{"formula": "H-ended Si(110), one H bonded to each top-layer Si atom", "case": "reaction Si-H* + HfCl4 → Si-HfCl3* + HCl (ligand exchange on a hydrogen-ended surface), 1.25 nm² cell", "xc": "transition-state theory on ωB97M-V//r²SCAN+rVV10", "remark": "not checked against measurements", "log10 of the rate constant of crossing the barrier in s⁻¹ (from the adsorbed state, 300 °C)": -6.1, "log10 of the rate constant of crossing the barrier in s⁻¹ (from the adsorbed state, 400 °C)": -3.2}
{"formula": "Si(001)-(2×1), otherwise clean, 1 subsurface Ge atom under the site", "case": "reaction SiH2* → SiH* + H* (decomposition of an adsorbed fragment; the group's H moves to a surface Si atom that is bonded to its site) bridging neighbouring atoms of two dimers in one row (Si and Si), 2.36 nm² cell", "xc": "transition-state theory on rev-vdW-DF2//r²SCAN+rVV10", "remark": "r2SCAN+rVV10 missed its lab check on barriers; a state with two lone dangling bonds may have a lower, spin-polarized form", "log10 of the rate constant of crossing the barrier in s⁻¹ (400 °C)": 8.1, "log10 of the rate constant of crossing the barrier in s⁻¹ (600 °C)": 9.2, "log10 of the rate constant of crossing the barrier in s⁻¹ (800 °C)": 10.0, "log10 of the rate constant of crossing the barrier in s⁻¹ (1000 °C)": 10.5}
{"formula": "amorphous SiO2 with 4.1 OH/nm²", "case": "reaction O-SiHMe2* + H2O → O-SiMe2(OH)* + H2 (co-reactant's ligand exchange; following O-H* + SiH2Me2 → O-SiHMe2* + H2; the grafted Si is bonded to one O of the surface), 1.45 nm² cell", "xc": "transition-state theory on RPBE//r²SCAN+rVV10", "remark": "r2SCAN+rVV10 missed its lab check on barriers; one patch of a glass that a learned potential made", "log10 of the rate constant of crossing the barrier in s⁻¹ (from the adsorbed state, 300 °C)": -4.3}